{"compound": "Zr4O", "space_group": "Pm-3m", "system": "neutral O vacancy, 40-atom cell", "method": "r2SCAN meta-GGA", "mean density of states in a window of roughly ±0.4 eV centred on EF [states/eV per atom]": 0.826}
{"compound": "Al2Ga4P3As3", "space_group": "P-4m2, tetragonal", "system": "indium-on-gallium substitution (site 1 of 2), substitution level 1/16", "method": "r2SCAN meta-GGA", "lattice parameter a [angstrom]": 3.951, "lattice constant c [angstrom]": 16.73, "avg. dopant–NN distance (4 neighbors) [angstrom]": 2.548, "ΔV_atom/V_atom [%]": 0.991}
{"compound": "AlIrF6", "space_group": "R-3, rhombohedral", "system": "ruthenium-on-iridium substitution, substitution level 1/4", "method": "HSE06 hybrid DFT", "remark": "doubtful", "theoretical maximum gap around the Fermi energy [eV]": 2.835}
{"compound": "ZnRb2Ge", "space_group": "Cmcm, orthorhombic", "system": "neutral germanium vacancy, supercell of 32 atoms", "method": "HSE06 hybrid DFT", "remark": "doubtful: the moment doesn't fit the electron count, so bands are partly filled on this k-mesh", "theoretical maximum gap around the Fermi energy [eV]": 0.220, "theoretical energy gap between occupied and unoccupied states [eV]": 0.000, "total spin magnetic moment of the cell [Bohr magnetons]": 1.25, "highest spin magnetic moment among all atomic sites [Bohr magnetons]": 0.041}
{"compound": "InNiRbCl6", "space_group": "P312, trigonal", "method": "HSE06 hybrid DFT", "formation energy from the elements [eV atom⁻¹]": -1.47}
{"compound": "Pt9MnSc2", "space_group": "P4/mmm, tetragonal", "system": "neutral manganese antisite on the scandium site, supercell of 24 atoms", "method": "HSEsol", "total spin magnetic moment of the cell [Bohr magnetons]": 15.96, "highest spin magnetic moment among all atomic sites [Bohr magnetons]": 4.374}
{"compound": "Ta2Zr4C5", "space_group": "C2/m, monoclinic", "method": "AM05", "remark": "doubtful: it includes the strain energy of another functional's geometry", "formation energy from the elements [eV atom⁻¹]": -0.88}
{"compound": "BiZr(001) surface", "space_group": "P4/nmm, tetragonal", "system": "12.6 Å thick layer", "method": "r2SCAN meta-GGA", "work function [eV]": 4.42}
{"compound": "LaHfNbN3", "space_group": "P21/m", "method": "r2SCAN meta-GGA", "formation energy from the elements [eV atom⁻¹]": -1.61}
{"compound": "SnIn", "space_group": "I4_1/amd, tetragonal", "method": "HSE06 hybrid DFT", "avg. Fermi velocity vF [10⁵ m/s]": 13.60}
{"compound": "Bi4Se3SCl4", "space_group": "Pm, monoclinic", "method": "vdW-DF-C09", "hole effective mass (harmonic mean over directions) [mₑ]": 1.725}
{"compound": "CdPbNa2Cl6", "space_group": "R3, rhombohedral", "system": "silver-on-sodium substitution (site 1 of 2), substitution level 1/8", "method": "DFT-LDA", "remark": "doubtful: it includes the strain energy of another functional's geometry", "substitution energy [eV]": 3.02}
{"compound": "V2ZnO4", "space_group": "R3m, rhombohedral", "system": "neutral oxygen vacancy (site 4 of 4), supercell of 28 atoms", "method": "WC", "theoretical energy gap between occupied and unoccupied states [eV]": 0.000}
{"compound": "BiScSb2Se6", "space_group": "Cm, monoclinic", "system": "2D sheet, 2 ML", "method": "rVV10", "remark": "doubtful", "E_vac − E_VBM [eV]": 4.96}
{"compound": "ordered In0.6Ga0.4Te", "space_group": "C2/m, monoclinic", "system": "neutral tellurium antisite on the gallium site, relative to the pure elements, supercell of 30 atoms", "method": "DFT (PBEsol)", "E_form [eV]": 0.75}
{"compound": "MgPb4S4Se", "space_group": "Imm2", "system": "(100) surface, 8.1 Å film", "method": "revTPSS", "remark": "doubtful: it includes the strain energy of another functional's geometry", "surface energy γ [J/m^2]": 0.44}
{"compound": "Au4InSi", "space_group": "P-1", "method": "DFT-LDA", "mean density of states in a window of roughly ±0.4 eV centred on EF [states/eV per atom]": 0.323}
{"compound": "Ga2Ag7Au2", "space_group": "C2/m, monoclinic", "method": "PET-MAD-S 1.6 (machine-learned potential)", "formation energy from the elements [eV atom⁻¹]": 0.00}
{"compound": "SnPdTeSe3", "space_group": "P2_1, monoclinic", "method": "DFT (PBEsol)", "formation energy from the elements [eV atom⁻¹]": -0.22}
{"compound": "PtZr4Si(101) surface", "space_group": "P4/mcc, tetragonal", "system": "6.2 Å thick layer", "method": "HSE12", "remark": "doubtful: it includes the strain energy of another functional's geometry", "surface energy γ [J/m^2]": 1.96}
{"compound": "SnPb2SeTe2", "space_group": "P1, triclinic", "system": "neutral selenium vacancy (next to 3 Pb and 3 Sn), supercell of 24 atoms", "method": "DFT (PBEsol)", "mean radial shift ⟨Δr⟩ of the defect's first neighbours (negative if inward) [angstrom]": -0.055, "largest atomic shift in the host crystal [angstrom]": 0.271}
{"compound": "ZrSc2O(10-10) surface", "space_group": "P6_3/mmc, hexagonal", "system": "10.9 Å thick layer", "method": "DFT (PBEsol)", "surface energy γ [J/m^2]": 1.74}
{"compound": "Cs2KI3", "space_group": "P-3m1", "system": "(11-20) surface, 10.5 Å film", "method": "r2SCAN meta-GGA", "E_vac − E_VBM [eV]": 5.45}
{"compound": "Zn2PdBa(001) surface", "space_group": "Cmcm, orthorhombic", "system": "7.6 Å thick layer", "method": "r2SCAN+SOC", "work function [eV]": 3.46}